{"compound": "RuTi", "space_group": "Pm-3m", "system": "keeping the ZrRu lattice", "method": "DFT-PBEsol", "electronic density of states near the Fermi level (within about 0.2 eV) [states/eV per atom]": 0.287}
{"compound": "In4Ag3", "space_group": "I4/mmm", "method": "DFT (LDA)", "electronic density of states near the Fermi level (within about 0.2 eV) [states/eV per atom]": 0.357}
{"compound": "B2 GaCo", "system": "-4.5% isotropic strain within the (001) plane", "method": "DFT-PBEsol", "electronic density of states near the Fermi level (within about 0.2 eV) [states/eV per atom]": 0.486, "⟨vF⟩ [10⁵ m/s]": 4.223, "energy relative to the unstrained structure [meV atom⁻¹]": 16.80, "average in-plane stress (tensile positive) [GPa]": -5.805}
{"compound": "NiPtFe2", "space_group": "Cmmm", "method": "DFT-PBEsol", "electronic density of states near the Fermi level (within about 0.2 eV) [states/eV per atom]": 0.626, "spin polarization near the Fermi level [%]": -39.39, "maximum atom-resolved spin moment [μ_B]": 2.664}
{"compound": "AlGa", "space_group": "Cm", "method": "DFT-PBEsol", "electronic density of states near the Fermi level (within about 0.2 eV) [states/eV per atom]": 0.390}
{"compound": "nickel(II) telluride (NiTe)", "space_group": "P63/mmc", "method": "DFT-PBEsol", "electronic density of states near the Fermi level (within about 0.2 eV) [states/eV per atom]": 0.585}
{"compound": "rock-salt titanium monoboride", "space_group": "Fm-3m", "method": "DFT-PBE", "electronic density of states near the Fermi level (within about 0.2 eV) [states/eV per atom]": 0.594, "⟨vF⟩ [10⁵ m/s]": 5.808}
{"compound": "NiTiSi2", "space_group": "P4/mmm", "system": "-1.5% isotropic strain within the (001) plane", "method": "DFT-r2SCAN", "electronic density of states near the Fermi level (within about 0.2 eV) [states/eV per atom]": 0.471, "energy relative to the unstrained structure [meV atom⁻¹]": 5.671, "average in-plane stress (tensile positive) [GPa]": -5.028}